{"compound": "Ca5S4Se", "space_group": "C2/m", "method": "DFT-LDA", "remark": "doubtful: it includes the strain energy of another functional's geometry", "ΔEf [eV/atom]": -2.4}
{"compound": "Cu2GeSn3O6", "space_group": "Cm", "method": "HSE06 hybrid DFT", "ΔEf [eV/atom]": -1.1}
{"compound": "Mn2CrB6", "space_group": "P6/mmm", "method": "MACE-MPA-0 (machine-learned potential)", "ΔEf [eV/atom]": -0.3}
{"compound": "Ca3V2O7", "space_group": "I4/mmm", "method": "OFR2", "ΔEf [eV/atom]": -2.9}
{"compound": "Y4AlS3", "space_group": "I4/mmm", "method": "DFT-LDA", "ΔEf [eV/atom]": -1.8}
{"compound": "Sc4Si5Ge3", "space_group": "Cm", "method": "PET-OMat-S (machine-learned potential)", "ΔEf [eV/atom]": -0.5}
{"compound": "Mn2Fe3Pt5", "space_group": "P4/mmm", "method": "r2SCAN meta-GGA", "remark": "not the ground state", "ΔEf [eV/atom]": -0.4}
{"compound": "Zr5Al2C2N", "space_group": "R-3m", "method": "r2SCAN meta-GGA", "ΔEf [eV/atom]": -1.0}